SrCr2O5 (P21/m) by MACE-MPA-0 (machine-learned potential) (remark: doubtful: it relaxed to a cell whose proportions differ from the given one's by over 8%) => highest phonon frequency at q = 0 for the cell used in the calculation 736.1 cm-1